Task: estimate the transition-state theory on rev-vdW-DF2//r2SCAN+rVV10 result for the reaction Ru(EtCp)* + H2 → RuH(EtCp)* + H* (with that H on an atom that held the fragment) on amorphous TiO2 with 4.1 OH per nm², carrying the product of O-H* + Ru(EtCp)2 → O-Ru(EtCp)* + EtCpH (1.46 nm² cell, gas at 10 Pa) (remark: not checked against measurements; one patch of a glass that a learned potential made).
Answer: log10 of the reverse rate constant in s⁻¹ (250 °C) 5.6

Q: What does transition-state theory on r2SCAN+rVV10 give for the reaction [C6H13S]* + HfCl4 → Cl* + [C6H13S]HfCl3 at a full inhibitor layer of hexanethiol (bound by HexSH + OH* → C6H13S* + H2O; 4.2 per nm²) on amorphous HfO2 with 6.7 OH per nm² (1.19 nm² cell, gas at 10 Pa) (remark: not checked against measurements; from a constrained structure, not a true saddle; in the adsorbed product the ligand only bridges to the surface; one patch of a glass that a learned potential made; other bonds change too; the top may be a constrained point on the way into the layer; with estimated vibrations)?
A: The log10 of the reverse rate constant in s⁻¹ (250 °C) is 5.7.

Task: estimate the transition-state theory on rev-vdW-DF2//r2SCAN+rVV10 result for the reaction Ru(dmbd)(CO)3 → Ru(CO)3* + dmbd* (Ru(dmbd)(CO)3 = tricarbonyl(2,3-dimethylbutadiene)ruthenium) at a full inhibitor layer of trimethoxy(propyl)silane (bound by Si(nPr)(OMe)3 → SiC5H13O2* + CH3O*; 1.7 per nm²), less one molecule per cell, on clean TiN (100) facet (in-plane cell area 1.78 nm², pressure of the gas 10 Pa) (remark: not checked against measurements; an unconfirmed saddle; its electronic state is in doubt; with estimated vibrations).
Answer: log10 of the reverse rate constant in s⁻¹ (250 °C) -3.6

Q: What does transition-state theory on r2SCAN+rVV10 give for the reaction [C11H19O2]* + RuO4 → [C11H19O2]O2RuO2* at a full inhibitor layer of 2,2,6,6-tetramethyl-3,5-heptanedione (enol) (bound by Hthd + OH* → C11H19O2* + H2O; 1.4 per nm²), less one molecule per cell, on amorphous SiO2 with 4.1 OH per nm² (1.45 nm² cell, gas at 10 Pa) (remark: not checked against measurements; an unconfirmed saddle; one patch of a glass that a learned potential made; other bonds change too; the slab has a lower form; with estimated vibrations)?
A: The log10 of the reverse rate constant in s⁻¹ (250 °C) is 0.1.